Calculated properties

| formula | symmetry | system | functional | remark | frequency of the lowest Γ-point optical mode (negative values denote imaginary frequencies) [cm^-1] |
|---|---|---|---|---|---|
| CaTl2Si2 | P4mm | - | PET-OMat-S (machine-learned potential) | - | 54.16 |
| Sn3S2Se | P-3m1 | - | DFT-PBE | - | -46.35 |
| PbHCl | P6_3/mmc | - | PET-OMAD-S (machine-learned potential) | - | 30.60 |
| Hg2SeTe | P-4m2 | -3% uniaxial strain along [001] | MACE-MPA-0 (machine-learned potential) | - | 20.04 |
| AlPt2 | I4/mmm | - | MACE-MPA-0 (machine-learned potential) | - | 53.83 |
| GeSi3 | P-4m2 | -1.5% biaxial strain in the (001) plane | DFT-PBEsol | - | 110.2 |
| In2AlAs3 | Imm2 | in the In2AlP3 lattice | DFT-PBEsol | - | 40.40 |
| rock-salt tantalum carbide | Fm-3m | (001) plane strained biaxially by -0.8% | PET-OMAD-S (machine-learned potential) | - | 549.5 |
| AlB2-type zirconium diboride | - | +3.6% [11-20] uniaxial strain, lateral dimensions fixed | DFT-r2SCAN | - | 421.4 |
| cubic barium titanate | - | (001) plane strained biaxially by +1% | DFT-PBE | - | -284.5 |
| LuBiAl2O6 | P4/mmm | external pressure of 5 GPa | MACE-MPA-0+D3(BJ) (machine-learned potential) | - | -257.9 |
| CrHI | P6_3/mmc | - | SevenNet-0 (machine-learned potential) | - | 44.06 |
| β-Ti3Au | Pm-3n | +1.6% biaxial strain in the (001) plane | vdW-DF-C09 | - | 101.2 |
| Ta5C2N3 | R-3m | - | PET-OMat-S (machine-learned potential) | - | 53.83 |
| Sb3S4 | P6_3/m | - | SevenNet-l3i5 (machine-learned potential) | - | -40.78 |
| CuCo2O3 | I4/mmm | - | SevenNet-0 (machine-learned potential) | not the ground state; doubtful: it relaxed to a cell whose proportions differ from the given one's by over 8% | 83.74 |
| ordered Ta0.25Nb0.75O2 | P2/m | - | SevenNet-0 (machine-learned potential) | - | 58.55 |
| Ti3V3C2N4 | C2/m | - | PET-OMat-S (machine-learned potential) | - | 119.5 |
| InGa3TeSe3 | P3m1 | uniaxial [11-20] strain of +3% | PET-OMat-S+D3(BJ) (machine-learned potential) | - | 15.21 |
| Hg2ZnTe3 | I-4m2 | - | Stillinger-Weber (force field) | - | 44.28 |
| HgSiCSe | - | sheet | PET-OMAD-S (machine-learned potential) | - | 67.88 |
| PbSnC2 | P-4m2 | - | DFT (LDA) | - | 105.7 |
| CaMgAsI | Pmm2 | - | WC | - | 19.36 |
| Pb3SiGe4 | P-43m | - | DFT-PBE | - | 28.52 |
| PdPtSbAs | P3m1 | - | PET-MAD-S 1.6 (machine-learned potential) | - | 64.82 |
| indium phosphate (InPO4) | Cmmm | - | MACE-MPA-0 (machine-learned potential) | - | -36.41 |
| wurtzite gallium antimonide | - | uniaxial [11-20] strain of -1.5% | DFT-PBEsol | - | 36.23 |
| 4H-germanium | - | - | PET-OMat-S (machine-learned potential) | - | 47.63 |
| ordered AlAs0.5Sb0.5 | P3m1 | - | DFT-PBE | - | 55.39 |
| beta-indium monoselenide | - | (0001) plane strained biaxially by +1.5% | MACE-MPA-0+D3(BJ) (machine-learned potential) | - | 16.98 |
| Sn5OSe4 | I4/mmm | - | SevenNet-l3i5 (machine-learned potential) | - | -163.0 |
| AlB3N4 | Imm2 | - | GFN1-xTB (tight binding) | doubtful: it relaxed to a cell whose proportions differ from the given one's by over 8% | -324.6 |